First-principles data

| compound | case | functional | remark | result |
|---|---|---|---|---|
| single N-for-W substitution in the uppermost atomic plane of W(110) | N moves off-site on relaxation | rev-vdW-DF2 | this method missed its lab check on pure metals; metastable, as the impurity lies lower away from the site | substitution energy (N taken from gaseous NH3 minus 3/2 H2, W returned to solid W) 0.67 eV; segregation energy (from the like site 4.4 Å deep, negative if this site is favored) -2.15 eV |
| As in place of one Cu atom 3.6 Å below the Cu(100) surface | - | BEEF-vdW on rescaled rev-vdW-DF2 geometries | the same calculation in rev-vdW-DF2 missed its lab check on pure metals | substitution energy (As taken from gaseous AsH3 minus 3/2 H2, Cu returned to solid Cu) -0.48 eV; segregation energy (from the like site 5.4 Å deep, negative if this site is favored) 0.03 eV |